With rev-vdW-DF2, we obtain for an ordered monolayer of the thiol C11H25NS (R-SH → RS* + ½ H2, R = 11-aminoundecyl) on bare Al(111) surface (remark: this kind of calculation missed its lab check) a SAM packing density with the lowest energy per adsorbate (3.63 vs 4.15 vs 4.84) of 3.63 molecules/nm². With rev-vdW-DF2, we obtain for an ordered monolayer of the carboxylic acid C12H24O2 (R-COOH → RCOO* + H*, R = undecyl, H* on a surface anion) on bare monoclinic ZrO2(-111) (remark: this kind of calculation missed its lab check) a most favorable packing density by energy per molecule (2.25 or 4.51) of 2.25 molecules/nm². Calculations on an ordered monolayer of the alcohol C8H18O (R-OH → RO* + ½ H2, R = octyl) on unmodified NiAl (110) surface with BEEF-vdW on rev-vdW-DF2 geometries (remark: this kind of calculation missed its lab check) yield a most favorable packing density by energy per molecule (3.46 or 4.33) of 4.33 molecules/nm².